Computed values

r2SCAN meta-GGA run on wurtzite gallium nitride, boron replacing nitrogen (B_N), charge +4, B relaxed off the site, like an interstitial beside a vacancy finished: off-center displacement of B = 3.05 Å